DFT-LDA run on monoclinic SnSi2Ge2 (Cm) (remark: doubtful: it includes the strain energy of another functional's geometry) finished: enthalpy of mixing ΔH_mix from the C2/m end members SnSi4 and SnGe4 = 14.53 meV per atom